gas-phase reaction Al(EtCp)Cl2 → Al(CH3)Cl2 + cyclo[C(CH2)CHCHCHCH]
functional: r2SCAN-D4//PBE0-D3(BJ)
remark: the same calculation in ωB97M-V missed its lab check on main-group barriers; a bond opens before this saddle, over an unknown barrier
activation enthalpy at 298 K (one step): 184.2 kJ/mol

SiH$_2$Cl$_2$ + HCOOH → SiHCl$_2$OCHO + H$_2$ (gas-phase protonolysis)
functional: PW6B95-D3(BJ)//ωB97X-D3(BJ)
remark: the same calculation in ωB97M-V missed its lab check on activation energies
activation enthalpy at 298 K (from separated reactants, singlet path): 86.3 kJ/mol

the gas-phase reaction Ru(cyclo[CHCHCHCHN])(EtCp) + SiH(NH2)3 → RuH(cyclo[CHCHCHCHN]) + Si(NH2)3(cyclo[C(CH2CH3)CHCHCHCH]), second reactant: a molecular model of a hydride on nitride; surface modeled: silicon nitride
functional: ωB97M-V//ωB97X-D3(BJ)
remark: not checked against measurements; the saddle lies below the separated products; another of the model's groups binds in the highest saddle, which may lie too low
activation enthalpy at 298 K (from separated reactants, singlet path): 210.9 kJ/mol

gas-phase reaction Nb(NtBu)(OiPr)3 → Nb(NtBu)H(OiPr)2 + Me2CO
functional: PBE0-D3(BJ)
remark: not checked against measurements; the saddle lies below the separated products
activation enthalpy at 298 K (one step): 190.4 kJ/mol
activation entropy at 298 K and 1 bar (one step): 19 J/(mol K)

gas-phase reaction Zn(iBu)Cl → ZnHCl + Me2C=CH2
functional: r2SCAN-D4//PBE0-D3(BJ)
remark: not checked against measurements
activation enthalpy at 298 K (one step): 181.8 kJ/mol

gas-phase ligand exchange between Al(C$_2$H$_5$)$_3$ and SiH$_2$Cl$_2$ to form Al(C$_2$H$_5$)$_2$Cl and SiH$_2$ClCH$_2$CH$_3$
functional: ωB97M-V//ωB97X-D3(BJ)
remark: not checked against measurements
activation enthalpy at 298 K (from separated reactants, singlet path): 42.0 kJ/mol

ligand exchange between In(CH$_3$)$_3$ and SiH$_3$N(CH$_3$)$_2$ to give In(N(CH$_3$)$_2$)(CH$_3$)$_2$ and SiH$_3$CH$_3$ in the gas phase
functional: ωB97M-V//ωB97X-D3(BJ)
remark: not checked against measurements
activation enthalpy at 298 K (from separated reactants, singlet path): 57.4 kJ/mol

gas-phase reaction Zr(iPr)4 → ZrH(iPr)3 + propene
functional: r2SCAN-D4//ωB97M-V
remark: not checked against measurements; the saddle lies below the separated products
activation enthalpy at 298 K (one step): 96.9 kJ/mol

the gas-phase reaction HfCl4 + Si(NH2)4 → Hf(NH2)Cl3 + SiCl(NH2)3, second reactant: a molecular model of an amino group; surface modeled: silicon nitride
functional: ωB97M-V//ωB97X-D3(BJ)
remark: not checked against measurements; the saddle lies below the separated products; another of the model's groups binds in the highest saddle, which may lie too low
activation enthalpy at 298 K (from separated reactants, singlet path): -27.7 kJ/mol

gas-phase reaction Al(OiPr)3 + H2S → Al(OiPr)2(SH) + iPrOH
functional: ωB97M(2)//PBE0-D3(BJ)
remark: not checked against measurements; the saddle lies below the separated products; the reactants first form a complex; the barrier from the reactants' complex may be much higher
activation enthalpy at 298 K (one step, from separated reactants): -19.1 kJ/mol

gas-phase reaction InH2(NEt2) → InH + HNEt2
functional: PBE0-D3(BJ)
remark: not checked against measurements
activation enthalpy at 298 K (one step): 180.6 kJ/mol
activation entropy at 298 K and 1 bar (one step): -1 J/(mol K)

gas-phase reaction Ru(tBu-amd)2(CO)2 + H2 → RuH(tBu-amd)(CO)2 + HtBu-amd, tBu-amd: N,N'-di-tert-butylacetamidinato
functional: ωB97M-V//PBE0-D3(BJ)
remark: not checked against measurements; oxidative addition wasn't searched
activation enthalpy at 298 K (one step, from separated reactants): 146.3 kJ/mol
Gibbs energy of activation at 298 K and 1 bar (one step, from separated reactants): 182 kJ/mol
Gibbs energy of activation at 500 K and 1 bar (one step, from separated reactants): 207 kJ/mol
Gibbs energy of activation at 700 K and 1 bar (one step, from separated reactants): 232 kJ/mol

the gas-phase reaction BiH2(NiPr2) → BiH2(NHiPr) + propene
functional: ωB97M-V//PBE0-D3(BJ)
remark: not checked against measurements
activation enthalpy at 298 K (one step): 253.7 kJ/mol
Gibbs energy of activation at 298 K and 1 bar (one step): 251 kJ/mol
Gibbs energy of activation at 500 K and 1 bar (one step): 249 kJ/mol
Gibbs energy of activation at 700 K and 1 bar (one step): 247 kJ/mol

gas-phase conversion of the N,N'-dimethylacetamidinate complex Rh(Me-amd)(CO) to RhH(Me-amd)(NH$_2$)(CO) by oxidative addition of NH$_3$, Me-amd: N,N'-dimethylacetamidinate
functional: ωB97M-V//ωB97X-D3(BJ)
remark: this method missed its lab check on activation energies
activation enthalpy at 298 K (from separated reactants, singlet path): 9.6 kJ/mol

the gas-phase reaction SiCl3(CH2CH2CH3) + Si(OH)(NH2)3 → Si(NH2)3(OSiCl2(CH2CH2CH3)) + HCl, second reactant: a molecular model of a silanol on nitride; surface modeled: silicon nitride
functional: PW6B95-D3(BJ)//ωB97X-D3(BJ)
remark: not checked against measurements; part of the path wasn't followed, so the barrier may be higher
activation enthalpy at 298 K (from separated reactants, singlet path): 35.8 kJ/mol

gas-phase reaction SiCl(CH3)3 + SiH(NH2)3 → SiH(CH3)3 + SiCl(NH2)3, second reactant: a molecular model of a hydride on nitride; surface modeled: silicon nitride
functional: PBE0-D3(BJ)//ωB97X-D3(BJ)
remark: not checked against measurements
activation enthalpy at 298 K (from separated reactants, singlet path): 133.7 kJ/mol